- LaScCu2As4 (P4mm): DFT-r2SCAN wavelength of the reflectance dip 610 nm, reflectance at the dip 45 %
- Ti4AuGeN2 (P-6m2): DFT-r2SCAN wavelength of the reflectance dip 630 nm, reflectance at the dip 51 %
- In3Au4Y (R-3m): DFT-r2SCAN wavelength of the reflectance dip 510 nm, reflectance at the dip 66 %
- Pt3PdHf2 (Pmc2_1): DFT-r2SCAN wavelength of the reflectance dip 460 nm, reflectance at the dip 43 %
- Mo2Ho2C3 (C2/m): DFT-r2SCAN wavelength of the reflectance dip 400 nm, reflectance at the dip 34 %
- Mg2Pd3Si (Cmmm): DFT-r2SCAN wavelength of the reflectance dip 460 nm, reflectance at the dip 34 %
- GaAgCaSr (Amm2): DFT-r2SCAN wavelength of the reflectance dip 410 nm, reflectance at the dip 46 %
- La2Te (Cmcm): r2SCAN+rVV10 wavelength of the reflectance dip 410 nm, reflectance at the dip 26 %
- InHfCo2 (P4/mmm): DFT-r2SCAN wavelength of the reflectance dip 740 nm, reflectance at the dip 46 %
- Al4Pd2CaBa (Amm2): DFT-r2SCAN wavelength of the reflectance dip 400 nm, reflectance at the dip 42 %
- MoNb2Ta2Ti4 (P-1): DFT-r2SCAN wavelength of the reflectance dip 530 nm, reflectance at the dip 49 %
- InPtCoTi (F-43m): DFT-r2SCAN wavelength of the reflectance dip 510 nm, reflectance at the dip 48 %
- Sn5SbTe4 (I4/m): r2SCAN+rVV10 wavelength of the reflectance dip 530 nm, reflectance at the dip 69 %
- YSrB12 (Fm-3m): DFT-r2SCAN wavelength of the reflectance dip 740 nm, reflectance at the dip 6 %
- Cu2MgY (Fm-3m): DFT-r2SCAN wavelength of the reflectance dip 460 nm, reflectance at the dip 25 %
- Mn5CoS8 (F-43m): DFT-r2SCAN wavelength of the reflectance dip 450 nm, reflectance at the dip 29 %
- InZn3Ag4 (Immm): DFT-r2SCAN wavelength of the reflectance dip 690 nm, reflectance at the dip 73 %
- CrB-type YGe: DFT-r2SCAN wavelength of the reflectance dip 660 nm, reflectance at the dip 38 %
- CoMnCrSi (F-43m): DFT-r2SCAN wavelength of the reflectance dip 630 nm, reflectance at the dip 49 %
- NbMgSc2C (P4/mmm): DFT-r2SCAN wavelength of the reflectance dip 440 nm, reflectance at the dip 40 %
- Y6Cu5Al (Cmmm): DFT-r2SCAN wavelength of the reflectance dip 420 nm, reflectance at the dip 36 %
- Ga3ZrSc2 (Cmmm): DFT-r2SCAN wavelength of the reflectance dip 440 nm, reflectance at the dip 52 %
- ScY2Te (Amm2): r2SCAN+rVV10 wavelength of the reflectance dip 420 nm, reflectance at the dip 35 %
- ZnTi10Sb5 (I422): DFT-r2SCAN wavelength of the reflectance dip 470 nm, reflectance at the dip 39 %